Simulation summary

- trigonal CdO6Zn5 (space group P3m1), +0.5% biaxial strain in the (0001) plane: MACE-MPA-0 (machine-learned potential) volume per atom 13.2 Å^3/atom